| crystal | theory | remark | log10 of the rate constant in s⁻¹ for crossing the barrier through the sheet from the landing site at 25 °C | log10 of the rate constant in s⁻¹ for crossing the barrier through the sheet from the landing site at 400 °C |
|---|---|---|---|---|
| single Br atom on freestanding graphene with a pore formed by removing one C₆ ring and replacing the 6 edge atoms with O | transition-state theory on HSE06-D3(BJ) on r2SCAN+rVV10 geometries | not checked against measurements; the atom probably desorbs more easily than it passes; rough, by a factor of ten or more; no tunnelling | -8.5 | 2.7 |